DFT results

With r2SCAN+rVV10, we obtain for the reaction C2H4(g) → C2H4* (addition to dangling bonds; one C atom bonds to each site) at the two atoms of one dimer (bare Si and bare Si) on clean Si(001)-2×1 (2.36 nm² cell) (remark: not checked against measurements) a precursor-state adsorption energy before reaction (negative = bound) of -0.86 eV and an energy change on going from the separated reactants to the product of -2.34 eV.
With ωB97M-V//r2SCAN+rVV10, we obtain for the reaction O-H* + RuCp2 → O-Ru(C5H5)* + CpH (first ligand exchange) on hydroxylated m-HfO$_2$(-111) (2.3 terminal OH nm⁻², 2.3 bridging OH nm⁻²) (1.31 nm² simulation cell) (remark: not checked against measurements; the reference surface relaxed to a lower form) a precursor-state adsorption energy before reaction (negative = bound) of -0.84 eV, a reaction energy from separated reactants to separated products of 2.26 eV, an E$_{rxn}$ at the most stable site found (separated products vs. separated reactants) of 0.84 eV, a reaction energy to the adsorbed product state, referenced to the separated reactants, before desorption of 0.81 eV and a product desorption energy of 1.45 eV.
Calculations on the reaction NH3(g) + Cl* → NH2* + HCl(g) (exchange with a surface group; the molecule's H atom bonds to the surface group's Cl atom, and the rest of the molecule stays on the surface) at a surface Al atom on H/AlN(0001), with the reaction site excluded from the H coverage (75% H coverage of the top-layer atoms, H bonded to a neighbouring Al, lateral cell area 1.00 nm²) with rev-vdW-DF2//r2SCAN+rVV10 (remark: not checked against measurements) yield a precursor-state adsorption energy before reaction (negative = bound) of -2.58 eV and a reaction energy from separated reactants to separated products of 0.07 eV.
With r2SCAN+rVV10, we obtain for the etch step (*O)SiF3 + CF2(g) → SiF3-CF2-*O (CF2 inserting into the Si-O back bond; once the site has reacted with 2 HF) on α-cristobalite SiO2(101) with 4.9 F per nm² (1.63 nm² cell) (remark: not checked against measurements) an adsorption energy of the pre-reaction complex (negative if exothermic) of -0.51 eV and an E$_{rxn}$ (product minus isolated reactants) of -1.01 eV.
Calculations on the reaction SbH3(g) → SbH2* + H* (dissociative adsorption) at the two atoms of one dimer (bare Ge and bare Ge) on clean Si(001)-(2×1) (2.36 nm² simulation cell) with rev-vdW-DF2//r2SCAN+rVV10 (remark: not checked against measurements) yield a precursor-state adsorption energy before reaction (negative = bound) of -0.77 eV and an energy change on going from the separated reactants to the product of -1.74 eV.
With r2SCAN+rVV10, we obtain for the reaction NH3(g) + H* → NH2* + H2(g) (exchange with a surface group; the two bonds swap partners) at a surface Si atom at a step's edge on H-covered 4H-SiC(000-1) surface with steps one bilayer high (2.62 nm² simulation cell) (remark: not checked against measurements) a precursor-state adsorption energy before reaction (negative = bound) of -0.21 eV, a reaction energy from separated reactants to separated products of -0.38 eV, a reaction energy to the adsorbed product state, referenced to the separated reactants, before desorption of -0.43 eV and a product desorption energy of 0.05 eV.
Calculations on the etch step *Ti + *NH2 + HCl(g) → *Ti-Cl + NH3(g) (HCl turning NH2 into NH3; once the site has reacted with 2 HCl) on bare TiN(100) (1.16 nm² cell) with r2SCAN+rVV10 (remark: not checked against measurements; its electronic state is in doubt) yield an adsorption energy of the unreacted molecule (negative = exothermic) of -0.83 eV.
Calculations on the reaction O-SiMe3* + NH3 → O-H* + SiMe3(NH2) (inhibitor's displacement; following O-H* + SiMe3(NMe2) → O-SiMe3* + HNMe2; the grafted Si is bonded to one O of the surface) on hydroxylated α-Al2O3(0001), with 15.3 bridging OH per nm² (1.37 nm² cell) with r2SCAN+rVV10 (remark: not checked against measurements) yield a precursor-state adsorption energy before reaction (negative = bound) of -0.50 eV, a reaction energy from separated reactants to separated products of 0.58 eV, a reaction energy to the adsorbed product state, referenced to the separated reactants, before desorption of -0.16 eV and a product desorption energy of 0.74 eV.
With HSE06-D3(BJ)//r2SCAN+rVV10, we obtain for the reaction SiHCl3(g) → SiCl3* + H* (dissociative adsorption) at the two atoms of one dimer (bare Ge and bare Ge) on otherwise H-covered Ge(001)-2×1 (2.56 nm² cell) (remark: not checked against measurements) a precursor-state adsorption energy before reaction (negative = bound) of -0.57 eV and an energy change on going from the separated reactants to the product of -2.09 eV.
With RPBE//r2SCAN+rVV10, we obtain for the reaction N-H* + GaEt3 → N-GaEt2* + C2H6 (first ligand exchange) on β-Si3N4(0001) with 6.0 NH2 and 6.0 NH per nm² (1.50 nm² cell) (remark: not checked against measurements) a precursor-state adsorption energy before reaction (negative = bound) of 0.24 eV, a reaction energy from separated reactants to separated products of -0.35 eV, an E$_{rxn}$ at the most stable site found (separated products vs. separated reactants) of 0.28 eV, a reaction energy to the adsorbed product state, referenced to the separated reactants, before desorption of -0.06 eV and a product desorption energy of -0.29 eV.